Computed values

Formula, System, Theory, Remark, Result
(101) face of α-cristobalite SiO2 carrying 4.9 NH2 per nm², "etch step (*O)Si(OH)3 + H2O(g) → *OH + Si(OH)4(g) (H2O breaking the last Si-O back bond; once the site has reacted with 2 H2O), computational cell spanning 1.63 nm² in the surface plane", RPBE//r2SCAN+rVV10, "not checked against measurements; the surface is metastable, as it has a lower form", ΔE_ads prior to reaction (< 0 when bound) -0.18 eV; ΔE_rxn with reactants and products at infinite separation 0.03 eV; reaction energy from separated reactants to adsorbed products -0.31 eV; desorption energy of the gas-phase product 0.35 eV
I-terminated Ge(100)-(2×1) (one I per dimer atom), "etch step (*Ge)2(*GeI)GeI + H2O(g) → (*Ge)2(*GeI)Ge(OH) + HI(g) (H2O replacing I), computational cell spanning 1.28 nm² in the surface plane", rev-vdW-DF2//r2SCAN+rVV10, not checked against measurements, ΔE_ads prior to reaction (< 0 when bound) -0.26 eV; ΔE_rxn with reactants and products at infinite separation 0.77 eV; reaction energy from separated reactants to adsorbed products 0.41 eV; desorption energy of the gas-phase product 0.35 eV
H-terminated Si(100)-(2×1) with one H per dimer atom, "reaction Si-H* + Zr(MeCp)2Me(OMe) → Si-Zr(MeCp)2(OMe)* + CH4 (ligand exchange on a hydrogen-ended surface), calculated in a cell of 1.18 square nanometers", RPBE//r2SCAN+rVV10, not checked against measurements, ΔE_ads of the pre-reaction complex (negative when bound) 0.45 eV; reaction energy with reactants and products at infinite separation 0.32 eV; overall reaction energy at the most favourable site found (isolated reactants → isolated products) -0.17 eV; reaction energy from isolated reactants to adsorbed products (before desorption) 0.47 eV; gaseous product desorption energy -0.15 eV